Cd6STe5 in P3m1, No. 156, neutral V_Cd center (site 4 of 6), 36-atom cell, from the pure elements
functional: r²SCAN
defect formation energy: 2.84 eV

CsZn4P3 in P4/mmm, Ba substituting for Cs, 1 in 4
functional: HSE
calculated widest gap near the Fermi level: 0.337 eV
calculated gap between filled and empty levels: 0.000 eV

intermetallic PdCu5 in Cmmm, No. 65, (100) surface, 5.5 Å film
functional: SevenNet-l3i5 (machine-learned potential)
surface energy: 1.47 J/m2

cadmium mercury telluride Cd5HgTe6 in P1, No. 1
functional: r²SCAN
lattice constant a: 4.641 Å
lattice constant b: 8.035 Å
lattice constant c: 12.27 Å

CsInBr3 in R-3, (10-10) surface, 9.4 Å film
functional: GGA-PBEsol
electron affinity: 4.22 eV

silver manganese chromium sulfide Ag2MnCr2S6 in C2/m, No. 12
functional: r²SCAN
hole mass (harmonic mean over directions): 1.666 m_e
largest spin moment on one atom: 3.219 μB

Cs2BaHg2S4 in C2/m
functional: HSE
calculated band gap: 2.18 eV

BaSrCd3Hg in R3m
functional: r²SCAN
density: 7.285 g/cm³
mean distance to the nearest neighbour: 3.285 Å
lattice constant a: 6.194 Å
lattice constant c: 15.70 Å
mean distance from Hg to its 6 nearest neighbours: 3.169 Å
mean distance from Cd to its 6 nearest neighbours: 3.121 Å

intermetallic V4CrMo4 in C2/m, No. 12
functional: SevenNet-l3i5 (machine-learned potential)
shear modulus (Hill average): 46.25 GPa
Young's modulus (Hill average): 129.9 GPa
highest zone-centre vibration of the computed cell: 257.8 cm⁻¹
energy of mixing from V4Mo5 and V4Cr5 in the C2/m structure: 5.892 meV/atom
Poisson's ratio (Hill average): 0.404
longitudinal speed of sound in a polycrystal: 5.886 km/s

intermetallic AgIn5 in P4/mmm, No. 123
functional: HSE12s
density of states within about 0.4 eV of the Fermi level: 0.398 states/eV per atom

titanium tin tantalum sulfide TiSn2TaS8 in P2/m, No. 10, atomically thin sheet, 1 layer
functional: r2SCAN+D3(BJ)
mean distance to the nearest neighbour: 2.474 Å
height between the outermost atoms: 2.916 Å
lattice constant a: 3.524 Å
lattice constant b: 12.69 Å

NaLiZnSe2 in C2/m, (010) surface, 6.1 Å film
functional: AM05
remark: doubtful: it includes the strain energy of another functional's geometry
surface energy: 0.54 J/m2

Pt7PdGe2Si6 in Pm, No. 6, neutral Pt_i center, 32-atom cell
functional: GGA-PBEsol
density of states within about 0.4 eV of the Fermi level: 0.253 states/eV per atom

Sb12Se2Te21 in P1, close pair
functional: rVV10
shortest distance between the two Se atoms: 4.778 Å

Mg2Au9 in C2/m, (001) surface, 18.7 Å film
functional: HSE
remark: doubtful: it includes the strain energy of another functional's geometry
surface energy: 1.07 J/m2

intermetallic Mg2Pd4Sn3, (001)-cut slab, about 9 Å thick ({0001} on the underlying hexagonal axes)
functional: HSE
work function: 4.75 eV

Ti8CN4 in R-3m, No. 166, neutral Ar_i center, 26-atom cell, from the pure elements
functional: GGA-PBEsol
defect formation energy: 7.11 eV

ZnGeO3 in Pnma, Ag substituting for Zn, 1 in 8
functional: HSE
remark: doubtful: it includes the strain energy of another functional's geometry
substitution energy: 4.32 eV

ordered Hf0.5Ti0.5Se1.75Te0.25 in Pm, No. 6
functional: rVV10
density of states within about 0.4 eV of the Fermi level: 0.369 states/eV per atom

M-gadolinium tantalate, (010) surface, 11.0 Å film
functional: r²SCAN
electron affinity: 3.40 eV

intermetallic LaPd6Bi in P4/mmm, No. 123, Si_Bi center, 1 in 4
functional: HSE
substitution energy: -0.04 eV

BaVAsO6 in P312, No. 149, (11-20) surface, 7.5 Å film
functional: SCAN
remark: doubtful: it includes the strain energy of another functional's geometry
surface energy: 0.63 J/m2

potassium thallium selenide KTlSe2 in I4/mcm, No. 140, (101) surface, 13.2 Å film
functional: HSE12s+SOC
calculated band gap: 2.07 eV

intermetallic AgCu4 in C2/m, No. 12
functional: HSE
remark: doubtful: it includes the strain energy of another functional's geometry
energy of formation: 0.07 eV/atom

intermetallic CuInSn in R-3m, No. 166, neutral H_i center, 24-atom cell, from the pure elements
functional: r2SCAN+rVV10+SOC
remark: doubtful: it includes the strain energy of another functional's geometry
defect formation energy: 0.84 eV

HfSnS2Se2 in C2, No. 5, P_S center (3-fold site), 1 in 8
functional: N12
remark: doubtful: it includes the strain energy of another functional's geometry
substitution energy: 1.47 eV

SnBiSbTe4 in P2/m, No. 10
functional: rVV10
shear modulus (Hill average): 21.13 GPa
Young's modulus (Hill average): 52.76 GPa
Poisson's ratio (Hill average): 0.248

Ti2NbMo5 in I4/mmm
functional: SCAN+rVV10
density of states within about 0.4 eV of the Fermi level: 0.996 states/eV per atom
energy of mixing from Ti3Mo5 and Nb3Mo5 in the Im-3m structure: -5.189 meV/atom

intermetallic Sc5Ir3 in P63/mcm, No. 193, neutral H_i center, 32-atom cell, Ir-rich
functional: r²SCAN
defect formation energy: -0.77 eV

CaPdPtAu4 in I-4m2
functional: r2SCAN-L
energy of formation: -0.41 eV/atom

intermetallic ZnIn5Ga4 in C2/m, No. 12, (100) surface, 8.4 Å film
functional: HSE
remark: doubtful
density of states within about 0.2 eV of the Fermi level: 0.421 states/eV per atom

Hg3Zn3SeTe5 in Pm, neutral Hg-on-Zn antisite (site 2 of 3), 24-atom cell, from the pure elements
functional: r2SCAN+D3(BJ)-ATM+SOC
defect formation energy: 0.79 eV